DFT results

compound & case & theory & remark & result \\
\hline
H:Si$_{0.5}$Ge$_{0.5}$(100)-(2×1) with both atoms of every dimer singly H-terminated & B atom (bonded to 4 H, and to Si of the surface) of intact adsorbed BH3, coverage = 0.82/nm2 & r2SCAN ΔSCF on r2SCAN+rVV10 geometries & its lab check passed, but had no case like this; one random arrangement of the alloy & binding energy E$_b$ of the boron 1s level with respect to the vacuum level of the surface without adsorbates (calibrated to one measured line) 192.98 eV \\
adsorbate-free Pd(111) & B atom (in B2H5; bonded to 3 H and B, and to 2 Pd of the surface; one of 2 alike) of reacted B2H6 (split into B2H5 (on Pd) and H (on Pd)), coverage = 0.95/nm2 & PBEsol ΔSCF on r2SCAN+rVV10 geometries & its lab check passed, but had no case like this; other products may be lower & B 1s core-level binding energy (CLBE, Fermi-level reference, aligned to one measured peak) 188.98 eV \\